Simulation summary

DFT-PBEsol run on MoTaV, (100) thin film, ca. 8 Å thick, in the ordered crystal's own setting, outermost V sites occupied by Cr finished: density of states within about 0.2 eV of the Fermi level = 0.937 states/eV per atom, spin polarisation near the Fermi level = 15.37 %, largest spin moment on one atom = 2.357 μB
N12 run on Bi2Pd4Sr, (001) thin film, ca. 11 Å thick, in the ordered crystal's own setting, outermost Bi sites occupied by Sn finished: density of states within about 0.2 eV of the Fermi level = 0.594 states/eV per atom
DFT-r2SCAN run on Ru3Ti2Zr [#123] finished: density of states within about 0.2 eV of the Fermi level = 0.243 states/eV per atom
DFT-r2SCAN run on Hf2In3Mg(110) [#123], slab thickness = 6.6 Å (remark: doubtful) finished: density of states within about 0.2 eV of the Fermi level = 0.724 states/eV per atom